* pyrochlore Lu2V2O7, uniaxially strained by +2.4% along [110], zero transverse strain: hybrid DFT (HSE06) (remark: doubtful) computed band gap 2.04 eV
* LuMgNO (P4/mmm, no. 123), +3% biaxial (110) strain at constant perpendicular cell length: PET-OMAD-S (machine-learned potential) strain energy 23.20 meV atom⁻¹, half-trace of the in-plane stress tensor (compression negative) 10.03 GPa
* HfCuGa (P-6m2): hybrid DFT (HSE06) bulk modulus B 132 GPa
* Ti4AgSiN2 (P-6m2, no. 187): DFT (PBEsol) (remark: without LO-TO splitting) highest Γ-point phonon frequency 609 cm^-1
* Cd4Hg2STe5 (P3m1): Stillinger-Weber (force field) softest optical mode frequency at q = 0 (negative if unstable) 23.33 cm^-1
* GdAgO (P4/nmm, no. 129): DFT (r2SCAN) heat of formation -2.10 eV per atom
* Sr4AsSe2I (P2/m): DFT (r2SCAN) heat of formation -2.01 eV per atom
* TiAuIn (F-43m, no. 216), (001) in-plane biaxial strain of +3%: DFT-LDA computed band gap 0.33 eV
* Nb2Ni (I4/mcm): DFT-LDA average DOS within approximately ±0.2 eV of the Fermi level 1.210 states/eV per atom
* Ti3Zn2NiInAl2 (Amm2, no. 38): DFT (PBEsol) (remark: without LO-TO splitting) highest Γ-point phonon frequency 317 cm^-1
* NaBC (P63/mmc), +3% biaxial strain in the (0001) plane: WC computed lowest direct bandgap 1.286 eV
* Ga3Al4P6Sb (R3m, no. 160): HSEsol+SOC (remark: doubtful: the gap is so narrow that the bands may be crossed or inverted) computed lowest direct bandgap 0.444 eV
* Sr2MgAl (R3m, no. 160): DFT (PBEsol) volume 37.1 Å3/atom
* Ti3TaN (Pm-3m, no. 221): SevenNet-0 (machine-learned potential) (remark: without LO-TO splitting) highest Γ-point phonon frequency 229 cm^-1
* Sn2Ge5Si (P3m1), -3% uniaxial strain along [0001]: DFT (r2SCAN) softest optical mode frequency at q = 0 (negative if unstable) 41.94 cm^-1
* LaAuInGa2 (Imm2, no. 44): DFT (r2SCAN) λ 0.358, electron MFP at 300 K 10.22 nm